DFT results

Calculations on the reaction Zr-O + H2 → Zr-H + H-O of one molecule with one Zr-O bond in amorphous ZrO2 (at one 2.16 Å bond picked for a low product, with the attacked Zr bonded to 6 O, and the leaving O to 3 Zr at angles of 101° and 102° to the bond, before the molecule comes) with r2SCAN+rVV10 (remark: a learned potential made the glass) yield a QTAIM charge of the attacked Zr center of 2.65 e and an atoms-in-molecules (AIM) net charge of the leaving oxygen of -1.35 e. Calculations on the reaction Zr-O + H2O → Zr-OH + H-O of one molecule with one Zr-O bond in amorphous Zr2Al2O7 (at one 2.18 Å bond picked for a low transition state, with the attacked Zr bonded to 6 O, and the leaving O to 3 Zr at angles of 104° and 133° to the bond, in the product) with r2SCAN+rVV10 (remark: a learned potential made the glass; other bonds change too; the attacked bond doesn't fully break) yield a QTAIM charge of the attacked Zr center of 2.68 e, an atoms-in-molecules (AIM) net charge of the leaving oxygen of -1.43 e, an AIM charge on the oxygen atom from the reactant molecule of -1.33 e and a net Bader charge on the transferring H of 0.65 e.